DFT results

crystal  functional  remark  length of the breaking Zr-Cl bond in the transition state [Å]  modulus of the imaginary harmonic frequency of the transition structure on a rigid slab [cm⁻¹]  transition-state net Bader charge of the adsorbate [e]  ΔZPE‡ (forward) [eV]
reaction ZrCp2Cl* → ZrCp2* + Cl* on Al-terminated D023-ZrAl3(110)  rev-vdW-DF2  the barrier may be far too high, as the path may not begin at the reactant's lowest pose  3.62  69  -0.64  -0.04